Q: What does MACE-MPA-0 (machine-learned potential) give for Pb₃Hg₂S₅ (I4/mmm) (remark: without LO-TO splitting)?
A: The highest zone-center phonon frequency is 271 cm-1.

Task: estimate the DFT (r2SCAN) result for BaLa₂Se₃ (P3̄m1).
Answer: elastic constant C33 89.40 GPa, elastic constant C44 47.51 GPa, Poisson's ratio (Hill average) 0.274, longitudinal speed of sound in a polycrystal 4.148 km/s, transverse speed of sound in a polycrystal 2.314 km/s and elastic Debye temperature 244.8 K

Task: estimate the LDA (VWN) result for BaYCuNiO₅ (P4mm).
Answer: density of states within about 0.2 eV of the Fermi level 0.408 states/eV per atom

Q: What does AM05 give for Mn2Hf2CSi2 (I4/mmm) (spins alternating (001) planes)?
A: The net magnetic moment is 0.0 μB/atom.

Task: estimate the PET-OMat-S (machine-learned potential) result for Ti₃MnPd₄ (P4/mmm) (remark: without LO-TO splitting).
Answer: highest zone-center phonon frequency 299 cm-1

Task: estimate the r²SCAN0 result for Mg2CdZnS4 (Cm) (Cm order).
Answer: theoretical band gap 4.2 eV

Task: estimate the DFT (r2SCAN) result for InGa₃N₃As (R3m).
Answer: formation energy -0.4 eV/atom

Task: estimate the MACE-MPA-0 (machine-learned potential) result for CsOsBr6 (R-3m) (at 1 GPa).
Answer: volume 36 Å³/atom

Task: estimate the DFT-LDA result for RbB3S5 (P1).
Answer: theoretical band gap 2.4 eV

Task: estimate the DFT (r2SCAN) result for AlAu₃O₆ (C2/m) (uniaxially strained by +1% along [010]).
Answer: energy relative to the unstrained cell 0.849 meV/atom and uniaxial stress, positive in tension 2.314 GPa

Task: estimate the DD-RSH-CAM result for LuAgO2 (P63/mmc) (+1.12% shear strain between [0001] and [1-100]).
Answer: theoretical smallest direct gap 4.956 eV

Task: estimate the mBJ result for ordered Ga₀.₃₇₅Al₀.₆₂₅As (Cm) (ordered Cm structure with 50% unlike-atom pairs).
Answer: theoretical smallest direct gap 1.894 eV